r²SCAN run on Al3Ni2 (No. 164), C at a vacancy of Ni near Ni on Al's site, in place of one Al atom on the 2d site (remark: not checked against measurements) finished: formation energy relative to that of off-center C on Al's site, at the 2d Al site = -0.14 eV